Calculated properties

DD-PBE0 run on interstitial H in amorphous InGaZnO4, 168-atom sample no. 5, Fermi level at the conduction band minimum, against ½H2 (remark: a learned potential made the glass; not checked against measurements; includes a lasting rearrangement of the glass) finished: lowest formation energy over all sites for a hydroxyl next to two trapped electrons at charge -1 = -0.90 eV